Within LAK on r2SCAN geometries, an O atom (bonded to 1 In, 1 Ga and 1 Zn; 2.58 Å from the defect) at interstitial H (charge -1; as a hydroxyl; nearest metals Ga at 2.2 Å, Ga at 2.3 Å, Ga at 2.6 Å, Zn at 2.7 Å and Ga at 2.8 Å) in a-InGaZnO<sub>4</sub> model prepared by cooling at 270 K/ps (remark: such values missed their lab check; a learned potential made the glass; metals trap two of the electrons, and in HSE06 such forms are almost never as stable as charge +1; includes a lasting rearrangement of the glass) is found to have a quadrupole coupling C_Q of ¹⁷O of 3.93 MHz.